According to ωB97M-V//ωB97X-D3(BJ), the gas-phase dissociative ionization e⁻ + SnMe(NMe2)2 → SnMe(NMe2) + NMe2⁺ (rearranged) + 2 e⁻ (remark: not checked against measurements) has a thermodynamic threshold (T = 0 K) of 6.77 eV. At the ωB97M-V//ωB97X-D3(BJ) level, the gas-phase dissociative electron attachment e⁻ + Sn(OH)(iPr-amd) → Sn(iPr-amd)⁻ + OH (iPr-amd: N,N'-diisopropylacetamidinato) (remark: not checked against measurements) shows a thermodynamic threshold (T = 0 K) of 3.81 eV. According to B2GP-PLYP-D3(BJ)//ωB97X-D3(BJ), the gas-phase dissociative ionization e⁻ + BMe2(NC4H8) → BMe(NC4H8) + CH3⁺ + 2 e⁻ (ligand: pyrrolidino) (remark: not checked against measurements) has a thermodynamic threshold (T = 0 K) of 14.08 eV. At the B2GP-PLYP-D3(BJ)//ωB97X-D3(BJ) level, the gas-phase dissociative electron attachment e⁻ + SbCl3(PMe3) → SbCl2(PMe3)⁻ + Cl (remark: not checked against measurements) shows a thermodynamic threshold (T = 0 K) of 1.32 eV. According to B2GP-PLYP-D3(BJ)//ωB97X-D3(BJ), the gas-phase dissociative ionization e⁻ + BMe2(OPh) → BMe(OPh)⁺ + CH3 + 2 e⁻ (remark: not checked against measurements) has a thermodynamic threshold (T = 0 K) of 10.00 eV. According to B2GP-PLYP-D3(BJ)//ωB97X-D3(BJ), the gas-phase ion-pair formation e⁻ + ScH(NMe2)2 → Sc(NMe2)2⁺ + H⁻ + e⁻ (remark: not checked against measurements) has a thermodynamic threshold (T = 0 K) of 7.92 eV. At the B2GP-PLYP-D3(BJ)//ωB97X-D3(BJ) level, the gas-phase dissociative ionization e⁻ + MnCp(C2Me2)(CO) → MnCp(C2Me2) + CO⁺ + 2 e⁻ (C2Me2: 2-butyne) (remark: not checked against measurements; a ground state's spin is unsure; spin-contaminated) shows a thermodynamic threshold (T = 0 K) of 14.59 eV. According to B2GP-PLYP-D3(BJ)//ωB97X-D3(BJ), the gas-phase dissociative electron attachment e⁻ + MnCp(CO)2(CNMe) → Mn(CO)2(CNMe) + Cp⁻ (CNMe: methyl isocyanide) (remark: not checked against measurements; the double hybrid and the other functionals disagree; spin-contaminated) has a thermodynamic threshold (T = 0 K) of 4.65 eV. At the CCSD(T)//ωB97X-D3(BJ) level, the gas-phase electron-impact dissociative ionization WF₅(NH₂) + e⁻ → F⁺ + WF₄(NH₂) + 2e⁻ (remark: not checked against measurements) shows a thermodynamic threshold (T = 0 K) of 21.70 eV. At the r2SCAN-D4//ωB97X-D3(BJ) level, the gas-phase dissociative ionization e⁻ + LaEt2(NH2) → LaEt2⁺ + NH2 + 2 e⁻ (remark: not checked against measurements) shows a thermodynamic threshold (T = 0 K) of 8.50 eV. According to B2GP-PLYP-D3(BJ)//ωB97X-D3(BJ), the gas-phase dissociative ionization e⁻ + SiCl3(iPr-amd) → SiCl2(iPr-amd) + Cl⁺ + 2 e⁻ (iPr-amd: N,N'-diisopropylacetamidinato) (remark: not checked against measurements) has a thermodynamic threshold (T = 0 K) of 17.37 eV. According to PBE0-D3(BJ)//ωB97X-D3(BJ), the gas-phase dissociative electron attachment e⁻ + V(tBu)Cl3 → V(tBu)Cl2 + Cl⁻ (remark: not checked against measurements) has a thermodynamic threshold (T = 0 K) of -0.09 eV. At the PBE0-D3(BJ)//ωB97X-D3(BJ) level, the gas-phase dissociative ionization e⁻ + WCl5(OSiMe3) → WCl5 + OSiMe3⁺ (rearranged) + 2 e⁻ (remark: not checked against measurements) shows a thermodynamic threshold (T = 0 K) of 9.54 eV. According to ωB97M-V//ωB97X-D3(BJ), the gas-phase dissociative ionization e⁻ + SiBr(NMe2)2 → SiBr(NMe2) + NMe2⁺ (rearranged) + 2 e⁻ (remark: not checked against measurements) has a thermodynamic threshold (T = 0 K) of 7.58 eV. At the CCSD(T)//ωB97X-D3(BJ) level, the gas-phase dissociative ionization e⁻ + HfCl(NMe2) → HfCl + NMe2⁺ (rearranged) + 2 e⁻ (remark: not checked against measurements; the spin-orbit correction may lower a closed shell slightly too much) shows a thermodynamic threshold (T = 0 K) of 9.92 eV. At the CCSD(T)//ωB97X-D3(BJ) level, the gas-phase ion-pair formation e⁻ + Ti(vinyl)4 → Ti(vinyl)3⁺ + C2H3⁻ + e⁻ (remark: not checked against measurements) shows a thermodynamic threshold (T = 0 K) of 8.18 eV. According to r2SCAN-D4//ωB97X-D3(BJ), W(CO)₅⁻ formation by DEA to W(CO)₅·THF with loss of THF in the gas phase (thf: tetrahydrofuran) (remark: not checked against measurements) has a thermodynamic threshold (T = 0 K) of -1.07 eV. According to r2SCAN-D4//ωB97X-D3(BJ), the gas-phase dissociative electron attachment e⁻ + P(NH2)(OtBu)2 → P(OtBu)2⁻ + NH2 (remark: not checked against measurements) has a thermodynamic threshold (T = 0 K) of 2.82 eV. According to PBE0-D3(BJ)//ωB97X-D3(BJ), the gas-phase ion-pair formation e⁻ + BMe2(hfac) → BMe(hfac)⁺ + CH3⁻ + e⁻ (hfac: hexafluoroacetylacetonato) (remark: not checked against measurements) has a thermodynamic threshold (T = 0 K) of 9.27 eV. According to ωB97M-V//ωB97X-D3(BJ), the gas-phase ion-pair formation e⁻ + SbMe2Ph → SbMePh⁺ + CH3⁻ + e⁻ (remark: not checked against measurements) has a thermodynamic threshold (T = 0 K) of 9.49 eV. At the CCSD(T)//ωB97X-D3(BJ) level, the gas-phase dissociative electron attachment e⁻ + ZnCl2(SMe2) → ZnCl2⁻ + Me2S (remark: not checked against measurements) shows a thermodynamic threshold (T = 0 K) of -0.25 eV. According to CCSD(T)//ωB97X-D3(BJ), the gas-phase dissociative electron attachment e⁻ + SiF3(NEt2) → SiF2(NEt2) + F⁻ (remark: not checked against measurements) has a thermodynamic threshold (T = 0 K) of 3.71 eV. According to r2SCAN-D4//ωB97X-D3(BJ), the gas-phase ion-pair formation e⁻ + CoF(iPr-amd) → Co(iPr-amd)⁺ + F⁻ + e⁻ (iPr-amd: N,N'-diisopropylacetamidinato) (remark: not checked against measurements) has a thermodynamic threshold (T = 0 K) of 8.10 eV. At the r2SCAN-D4//ωB97X-D3(BJ) level, the gas-phase dissociative ionization e⁻ + SeMePh → SeMe⁺ + Ph + 2 e⁻ (remark: not checked against measurements) shows a thermodynamic threshold (T = 0 K) of 11.79 eV.